Computed values

a single Rh adatom on Mo(110) (unreacted with the surface) was studied in RPBE (remark: the same calculation in r2SCAN+rVV10 missed its lab check), where its E_b = E_slab + E_atom − E_slab+atom equals 5.45 eV. Within DFT-r2SCAN, an O atom (bonded to 2 In and 1 Zn; 3.94 Å from the defect) at an O vacancy (charge 0; the missing O was bonded to 3 In and 1 Zn; nearest metals In at 1.5 Å, In at 2.0 Å, Zn at 2.8 Å, In at 2.8 Å and In at 3.3 Å) in amorphous InGaZnO4 of low density (5.24 g/cm³) (remark: such values missed their lab check; a learned potential made the glass) is found to have a ¹⁷O QCC (C_Q) of 4.23 MHz and a η (EFG) of 0.42. Within DFT-r2SCAN, S on an Al site at the Σ5 (310)[001] symmetric tilt grain boundary of θ-phase CuAl₂ (substituting on the most open Al site, one solute atom per 0.91 nm²) (remark: not checked against measurements) is found to have an E_seg relative to a substitutional site in bulk CuAl₂ (negative if bound) of -1.02 eV. HCN* → CH* + N* on the Si-terminated tetragonal MoSi₂(112) surface was studied in harmonic transition-state theory on optB88-vdW//rev-vdW-DF2 (remark: the same calculation in rev-vdW-DF2 missed its lab check on barriers; the surface itself rearranges), where its log10 of the forward rate constant in s⁻¹ at 200 °C equals 2.9, its log10 of the forward rate constant in s⁻¹ at 300 °C equals 4.7, its log10 of the forward rate constant in s⁻¹ at 400 °C equals 6.0, its log10 of the reverse rate coefficient in s⁻¹ per surface site at 300 °C, for unit coverages of the reacting species equals -3.8 and its log₁₀ of the surface reaction probability per collision from the gas phase at 300 °C equals -0.1. Within PBEsol ΔSCF on r²SCAN+rVV10 geometries, a C atom (in C8H19MoN2O; bonded to N and 3 C; one of 2 alike) of the adsorbed product of the step O-Mo(NtBu)2(NMe2)* + H2O → O-Mo(NtBu)2(OH)* + HNMe2 (earlier: Mo(NtBu)2(NMe2)2 binds at O-H and loses NMe2 as HNMe2) on α-cristobalite SiO₂(101) surface with 4.9 single silanol groups per nm² (coverage 0.61 per nm²) (remark: not checked against measurements; the product may have lower forms) is found to have a core-level C 1s binding-energy shift (relative to C bonded to N and 3 C in gaseous Mo(NtBu)2(NMe2)2) of 0.39 eV. Within HSE06-D3(BJ)//r²SCAN+rVV10, the reaction SiH3Cl → SiH3* + Cl* (opening one of the surface's Si-Si bonds) on dimerized Si(100)-(2×1) surface saturated with one Cl atom per dimer atom (1.18 nm² cell) (remark: r2SCAN+rVV10 missed its lab check on barriers) is found to have a barrier height measured from the adsorbed state of 2.82 eV and a TS energy relative to separated reactants of 2.56 eV. A Zn atom (bonded to 4 O at 1.89 to 2.03 Å) in amorphous mixed oxide of indium, gallium and zinc in the atomic proportions 1:1:4 (defect-free, quenched sample 4) was studied in HSE06 on r²SCAN geometries (remark: such values missed their lab check; a learned potential made the glass; the sign means little, as η is near 1), where its ⁶⁷Zn quadrupole coupling constant (C_Q) equals -22.4 MHz. Within PBEsol ΔSCF on r²SCAN+rVV10 geometries, a C atom (bonded to 3 H and Si; C-Si 1.87 Å) of intact adsorbed SiMe2(NMe2)2 on clean AlN(101̄0) (coverage 1.08 per nm²) (remark: not checked against measurements; at best metastable, as a reacted form is lower) is found to have a C 1s BE shift referenced to C attached to 3 H and one Si in BDMADMS vapor of 1.13 eV. gaseous XeF3 (name: xenon trifluoride) was studied in ωB97M-V without VV10//ωB97X-D3(BJ), where its permanent dipole moment equals 2.11 D. Al(iPr-amd)(CH3)2 adsorbed on Al/Ni-terminated NiAl(110) (iPr-amd: N,N'-diisopropylacetamidinate) was studied in rev-vdW-DF2, where its maximum Al-C bond length within the adsorbate equals 2.37 Å, its longest C-C bond length in the adsorbate equals 1.53 Å, its d(Al–N) in the adsorbate equals 1.95 Å and its maximum C-N bond length within the adsorbate equals 1.46 Å. Within RPBE, the Ni adatom on Al-terminated D513 Ni2Al3(10-11) (ideal cut, lowest-energy termination) (remark: the same calculation in r2SCAN missed its lab check on pure metals' adatoms) is found to have a hopping barrier along [010] of 0.94 eV and a diffusion activation energy parallel to [010], including the defect formation energy, for the stoichiometric crystal at 300 °C of 1.68 eV. Within r²SCAN+rVV10//rev-vdW-DF2, CH₃CH(CH₃)OH adsorbed on the Al-terminated (110) surface of γ-TiAl (remark: the same calculation in rev-vdW-DF2 missed its lab check; the slab's lower magnetic state isn't used) is found to have an adsorption energy E_ads (negative = bound) of -0.94 eV and a reaction energy to form it from the gases CH₄, H₂O and H₂ of 1.44 eV. the Cr + Ag system (two neutral atoms in free space) (lowest electronic state found, relative to the separate atoms) was studied in scalar-relativistic CCSD(T) (remark: not checked against measurements), where its two-body interaction energy at 0.7 Å separation equals 564.7 eV, its two-body interaction energy at 0.8 Å separation equals 329.7 eV, its two-body interaction energy at 0.9 Å separation equals 201.7 eV, its two-body interaction energy at 1 Å separation equals 127.4 eV, its two-body interaction energy at 1.1 Å separation equals 82.23 eV and its two-body interaction energy at 1.2 Å separation equals 54.03 eV. the gas-phase dissociative electron attachment e⁻ + Ru(CO)(CNMe) → Ru(CO) + CNMe⁻ (as loosely held pieces) (CNMe: methyl isocyanide) was studied in CCSD(T)//ωB97X-D3(BJ) (remark: not checked against measurements; some of this molecule's thresholds have a large triples correction; a ground state's spin is unsure), where its reaction threshold energy from thermochemistry at 0 K equals 2.14 eV. Within r²SCAN+rVV10, a free-standing brookite TiO₂(001) slab with 6 cation layers (indexed on a 9.2 × 5.4 × 5.1 Å cell, at +2% biaxial strain, bare) (remark: this method missed its lab check) is found to have an expansion (+) or contraction (−) of the 1–2 cation layer spacing relative to bulk (numbering starts at the outermost layer, both faces averaged) of 10.9 %, an expansion (+) or contraction (−) of the 2–3 cation layer spacing relative to bulk (numbering starts at the outermost layer, both faces averaged) of -0.4 % and an expansion (+) or contraction (−) of the 3–4 cation layer spacing relative to bulk (numbering starts at the outermost layer, both faces averaged) of -0.6 %. H in an interstitial position (Hᵢ) in monoclinic hafnium dioxide was studied in DFT-r2SCAN, where its Bader charge of the H atom in charge state +1 equals 0.59 e and its Bader charge of the H atom in charge state -1 equals -0.53 e. Within ωB97M-V//ωB97X-D3(BJ), the CF₂⁺ + F + 2e⁻ channel in electron ionization of gaseous CF₃ (remark: not checked against measurements) is found to have a reaction threshold energy from thermochemistry at 0 K of 14.93 eV. A Ga atom (bonded to 4 O; 3.73 Å from the defect) at an O vacancy holding one H (charge +1; as H on metal; the missing O was bonded to 3 Ga; nearest metals Ga at 1.8 Å, Ga at 1.8 Å, Ga at 2.2 Å, Ga at 3.5 Å and Ga at 3.9 Å) in a-InGaO (In:Ga = 1:5) was studied in HSE06 on r²SCAN geometries (remark: such values missed their lab check; a learned potential made the glass), where its ⁷¹Ga QCC (C_Q) equals 15.4 MHz. the reaction Si(CH3)3(N(C(CH3)(NCH3))(CH3))* → Si(CH3)2(N(C(CH3)(NCH3))(CH3))* + CH3* on Ir(111) was studied in r²SCAN+rVV10//rev-vdW-DF2 (remark: not checked against measurements), where its energy change of the surface reaction, each species adsorbed on its own equals -1.21 eV. a Pca2_1-phase HfO₂(001) slab between two TaN(001) contacts held at the same potential (8 cation planes thick, rock-salt TaN strained to fit the film, abrupt single-domain model, polarization counted from cubic fluorite) was studied in r²SCAN+rVV10 (remark: this method missed its lab check; the electrode is strained by up to 6.4%; an electrode reconstructed; includes any change in the interface's bonding), where its n-type Schottky barrier for P away from the electrode relative to P toward it equals 0.74 eV, its ferroelectric modulation of the electron barrier height after scaling to a thick film (polarisation away from minus towards the electrode) equals 0.88 eV and its effective screening length equals 0.071 Å. B1-phase Ga₀.₇₅Sc₀.₂₅N with Al occupying 8.33% of cation sites (stress-free, one quasi-random Ga32Sc12Al4N48 cell) was studied in DFT-PBEsol (remark: the same calculation in r2SCAN+rVV10 missed its lab check), where its energy above the wurtzite phase equals 409.7 meV per formula unit. the gas-phase reaction WCl6 + NH3 → WCl5(NH2) + HCl was studied in PBE0-D3(BJ) (remark: not checked against measurements; the barrier from the reactants' complex may be much higher), where its enthalpy of activation at 298 K (one step, relative to separated reactants) equals 68.2 kJ/mol and its Eyring activation entropy of one step at 298 K and 1 bar, with separated reactants as reference equals -137 J/(mol K). HfSi2 (Cmcm) (0.2 at.% excess Hf) was studied in PBEsol + transition-state theory with r²SCAN vibrations (remark: the same calculation in r2SCAN missed its lab check on diffusion in compounds; a lower path may exist), where its local Arrhenius slope −k_B ∂ln D/∂(1/T) at 300 °C for net-transport, non-tracer D of whole formula units along a equals 2.15 eV, its common logarithm of the a-axis net-transport diffusivity (not the tracer value) of whole formula units in cm²/s at 100 °C equals -35.1, its common logarithm of the a-axis net-transport diffusivity (not the tracer value) of whole formula units in cm²/s at 300 °C equals -25.0 and its common logarithm of the a-axis net-transport diffusivity (not the tracer value) of whole formula units in cm²/s at 400 °C equals -22.2. a freestanding (010)-oriented monoclinic ZrO₂ (P21/c) thin film with a thickness of 7 cation layers (bare) was studied in r²SCAN+rVV10 (remark: this method missed its lab check), where its expansion (+) or contraction (−) of the 1–2 cation layer spacing relative to bulk (numbering starts at the outermost layer, both faces averaged) equals -8.0 %, its expansion (+) or contraction (−) of the 2–3 cation layer spacing relative to bulk (numbering starts at the outermost layer, both faces averaged) equals 1.5 % and its expansion (+) or contraction (−) of the 3–4 cation layer spacing relative to bulk (numbering starts at the outermost layer, both faces averaged) equals -0.4 %.